Formula  Symmetry  Theory  Computed smallest direct gap [eV]
K4CuAgSbBi  Cm, no. 8  HSE06  1.822